First-principles data

Crystal, Symmetry, System, Method, Remark, Result
non-crystalline In–Ga–Zn oxide with [In]:[Ga]:[Zn] = 5:1:3, -, "O atom (bonded to 3 In and 1 Zn; 3.80 Å from the defect) at an O vacancy with one H 3.7 Å away (charge +1; as H on metal; the missing O was bonded to 3 In and 1 Zn; the metals nearest to the vacant site are Zn at 1.6 Å, In at 2.1 Å, In at 2.6 Å, Zn at 3.0 Å and In at 3.0 Å)", LAK on r2SCAN geometries, such values missed their lab check; a learned potential made the glass, quadrupole coupling C_Q of ¹⁷O 2.41 MHz
gas-phase YCl₃ + SiF₂ → Y(SiClF₂)Cl₂ insertion intermediate, -, "S = 0, old bonds retained and new bonds formed, not on the reaction path", ωB97X-D3(BJ), -, Y-Cl distance (bond that the reaction breaks) 2.62 Å; Y-Cl Mayer bond order (bond that the reaction breaks) 0.52; Y-Si distance (bond that the reaction forms) 3.06 Å; Y-Si Mayer bond order (bond that the reaction forms) 0.06; Si-Cl distance (bond that the reaction forms) 2.37 Å; Si-Cl Mayer bond order (bond that the reaction forms) 0.66
single Co adatom on single-layer WS₂ with its in-plane lattice constant expanded by 3% in both directions, -, -, HSE06//r2SCAN+rVV10, the same calculation in r2SCAN+rVV10 missed its lab check on barriers, hopping diffusion barrier in the easiest direction 0.614 eV
WF₆ on the bare gold (111) surface, -, "molecular adsorption, coverage 0.86 nm⁻²", r2SCAN+rVV10, the real surface's reconstruction is left out, deformation energy of the surface 0.00 eV; deformation energy of the adsorbate 0.01 eV; interaction energy of the deformed adsorbate and surface -0.42 eV; nonlocal dispersion term of the adsorption energy -0.29 eV
rutile TiO2, P42/mnm, "Pt on Ti's site, charge +2, spin 1, about C1 symmetry, nucleus: Pt with 6 O at 1.91 to 1.97 Å, part of the defect, 1.91 Å from the atom with the most spin", r2SCAN on HSE06 geometries, -, net spin on the atom (in its Voronoi cell) 0.515 electrons
gas-phase dissociative electron attachment e⁻ + Mg(EtCp)(OH) → Mg(OH) + EtCp⁻, -, -, B2GP-PLYP-D3(BJ)//ωB97X-D3(BJ), not checked against measurements, thermochemical threshold energy at 0 K 1.72 eV
C-type yttrium(III) oxide, -, "Ge_Y-Hᵢ pair, lowest-energy structure taken separately for each charge", HSE06, the pair may not be bound; its two charges lie on unlike sites or axes; not checked against measurements, transition level above the valence band top at a hydrostatic volume change of -1.5% (0/-2) 4.150 eV; transition level above the valence band top at a hydrostatic volume change of +1.5% (0/-2) 4.104 eV; transition level above the valence band top at -2% biaxial strain in the (001) plane in the most favourable orientation (0/-2) 4.172 eV; transition level above the valence band top at +2% biaxial strain in the (001) plane in the most favourable orientation (0/-2) 4.048 eV; transition level above the valence band top at -1% strain under uniaxial stress along [110] in the most favourable orientation (0/-2) 4.121 eV; transition level above the valence band top at +1% strain under uniaxial stress along [110] in the most favourable orientation (0/-2) 4.104 eV
a-SiO₂ surface at a coverage of 4.1 OH/nm², -, "band of the bend of OH bonded to Si (mixed with the Si-O stretch of OH bonded to Si; the lower in wavenumber of 2 such; 2 modes per cell) at the reacting site after the step O-H* + (O)2Hf(C5H5)(NMe2)* → (O)3Hf(C5H5)* + HNMe2 (earlier: HfCp(NMe2)3 binds at O-H and loses NMe2 as HNMe2, then the grafted group loses NMe2 as HNMe2 to another O-H), 1.5 nm² supercell", r2SCAN+rVV10, "such values missed their lab check in r2SCAN+rVV10; one small patch, and a learned potential made the glass; the product may have lower forms", harmonic wavenumber of the band's lowest mode 876 cm-1; harmonic wavenumber of the band's highest mode 886 cm-1
otherwise clean AlAs(110), -, "reaction AsH3(g) + CH3* → AsH2* + CH4(g) (exchange with a surface group; the molecule's H atom bonds to the surface group's C atom, and the rest of the molecule stays on the surface) at a surface Al atom, a neighbouring As bears H, 1.36 nm² cell", r2SCAN+rVV10, -, zero-point correction to the activation barrier (from the adsorbed state) -0.06 eV
F-43m CdTe containing 9.0×10²⁰ cm⁻³ of N_Te defects (6.25% of Te sites), -, "regular array of uncharged dopant atoms, r2SCAN+rVV10-optimized cell of the undoped host, spin-orbit effects omitted", HSE06 on r2SCAN geometries, not checked against measurements, number of free holes per dopant 1; theoretical band gap of the undoped host 1.545 eV
the reaction Ru(C2H5)Cp(CO)2* → Ru(cyclo[CCHCHCHCH])(C2H5)(CO)2* + H* on Ru(10-15) precovered with 4.1 C2H5 per nm², -, 1.69 nm² cell, r2SCAN+rVV10//rev-vdW-DF2, "the same calculation in rev-vdW-DF2 missed its lab check on clean surfaces' barriers; the barrier may be far too high, as the path may not begin at the reactant's lowest pose", activation barrier from the adsorbed reactant 0.56 eV
a-Ga₂O₃, -, "O atom (bonded to 3 Ga; 3.50 Å from the defect) at an O vacancy with one H 3.0 Å away (charge -1; as H on metal; the missing O was bonded to 3 Ga; the metals nearest to the vacant site are Ga at 1.0 Å, Ga at 1.8 Å, Ga at 2.5 Å, Ga at 3.0 Å and Ga at 3.2 Å)", HSE06 on r2SCAN geometries, such values missed their lab check; a learned potential made the glass; metals trap two of the electrons; includes a lasting rearrangement of the glass, quadrupole coupling C_Q of ¹⁷O 6.68 MHz
an extra Cl atom in amorphous TiN, -, "in one cell, at the highest saddle of the easiest endless path, with nearby atoms Ti 2.34, Ti 2.39, Ti 2.44, N 2.55, N 2.60, Ti 2.62, N 2.68, Ti 2.97 Å away, without zero-point energy", RPBE on rescaled r2SCAN geometries, "not checked against measurements; the glass itself settled at a site, which makes this unsure; a most stable site has a host atom moved to another place, and a lower one may have been missed; one hop may have a higher saddle; an unconverged hop may be higher; for H in metallic glasses such barriers are mostly above the measured ones; a learned potential made the glass", activation energy of diffusion 3.31 eV
"I atom transfer from adsorbed SiBrI₃ to the Si-terminated Mo₅Si₃(110) surface, leaving SiBrI₂*", -, -, harmonic transition-state theory on rev-vdW-DF2, "this method missed its lab check on barriers; the barrier may be too low, as DFT didn't follow the whole path", "log10 of the forward rate constant in s⁻¹ (200 °C) 9.8; log10 of the forward rate constant in s⁻¹ (300 °C) 10.3; log10 of the forward rate constant in s⁻¹ (400 °C) 10.6; log10 of the backward rate constant in s⁻¹ (300 °C, per site at unit coverages) 5.2; log10 of the reaction probability per collision from the gas (300 °C) 0.0"
supported Sn_6 cluster on bare RuO₂(110), -, "most favorable adsorption geometry found, cluster unreacted with the surface", PBEsol, "the same calculation in r2SCAN+rVV10 missed its lab check; a larger cell may hold a lower, longer shape; the program warned about an electronic state; the slab's magnetism may be an artefact; the flat form isn't level", binding energy per atom against free atoms (positive if bound) 3.99 eV
amorphous indium zinc oxide (1:5 In:Zn) with one O replaced by Cl, -, "site: O, original coordination: 3 In (2.04, 2.08, 2.13 Å), Fermi level: CBM, reference states: ½Cl₂ and ½O₂", HISS, a learned potential made the glass; not checked against measurements; one site in one model, formation energy (charge +1) 1.30 eV
gas-phase ion-pair dissociation e⁻ + TeH(NiPr₂) → Te(NiPr₂)⁺ + H⁻ + e⁻, -, -, ωB97M-V//ωB97X-D3(BJ), not checked against measurements; a ground state's spin is unsure; spin-contaminated, thermochemical threshold energy at 0 K 8.85 eV
prereaction complex for gas-phase formation of Sc(CH₃S)Br₂ and HBr from ScBr₃ and CH₃SH by protonolysis, -, multiplicity = 1, ωB97X-D3(BJ), -, Sc-Br distance (bond that the reaction breaks) 2.44 Å; Sc-Br Mayer bond order (bond that the reaction breaks) 1.02; H-S distance (bond that the reaction breaks) 1.35 Å; H-S Mayer bond order (bond that the reaction breaks) 0.94; Sc-S distance (bond that the reaction forms) 2.60 Å; Sc-S Mayer bond order (bond that the reaction forms) 0.53
gaseous VO(OH), -, name: hydroxooxovanadium, binary-encounter-Bethe (BEB) theory on G0W0 levels//ωB97X-D3(BJ), not checked against measurements, total electron-impact ionization cross section at 10 eV 0.0985 Å²; total electron-impact ionization cross section at 12 eV 0.363 Å²; total electron-impact ionization cross section at 15 eV 1.44 Å²; total electron-impact ionization cross section at 20 eV 3.07 Å²; total electron-impact ionization cross section at 30 eV 5.25 Å²; total electron-impact ionization cross section at 50 eV 7.23 Å²
"second intermediate in the aqueous cleavage of the Si-C bond of SiF3-CH2F (a cluster model of a low-k film, as made or after a plasma) by F⁻", -, "3 further explicit waters, etchant at 1 mol/L, associative path; at this point: adduct", B3LYP-D4/C-PCM, -, Si-C distance (bond to the leaving group) 1.938 Å; Si-O distance (new bond) 1.958 Å; angle between the new bond and the bond to the leaving group 89 degrees
a-InGaO (In:Ga = 2:1), -, "In atom (bonded to 5 O at 2.02 to 2.30 Å), quenched, defect-free, sample ID 4", r2SCAN with semicore states, "such values missed their lab check, which had only other elements; a learned potential made the glass", quadrupole coupling C_Q of ¹¹⁵In -357 MHz
hafnium zirconate (HfZrO₄), Pc, "N_O-Sr_Hf pair, polar orthorhombic phase, Hf and Zr in alternate (001) planes, charge 0, spin 1/2, on the O site with 2 Hf and 1 Zr at a mean 2.11 Å, about C1 symmetry, nucleus: Hf with 7 O at 2.03 to 2.37 Å, 3.0 Å from the atom with the most spin", PBEsol on HSE06 geometries, the isotropic part lacks core polarization, isotropic ¹⁷⁷Hf hyperfine coupling a 12.0 MHz; axial ¹⁷⁷Hf hyperfine coupling b (A∥ = a + 2b) 1.98 MHz
P/Pd(111), -, "most favorable site, 1.7 P atoms nm⁻²", BEEF-vdW on rescaled rev-vdW-DF2 geometries, the same calculation in rev-vdW-DF2 missed its lab check on pure metals, "adsorption energy (P taken from gaseous PH3 minus 3/2 H2, negative if exothermic) -1.72 eV"
hexagonal lanthanum(III) oxide, -, "Ge_La, charge -2, spin 1/2, about C1 symmetry, nucleus: O with 1 Ge at 1.94 Å and 3 La at 2.37 to 2.55 Å, 1.94 Å from the atom with the most spin", r2SCAN on HSE06 geometries, this charge is never the stable one; in a test radical the isotropic part was over 25% off the all-electron value, isotropic ¹⁷O hyperfine coupling a -13.7 MHz; axial ¹⁷O hyperfine coupling b (A∥ = a + 2b) -10.1 MHz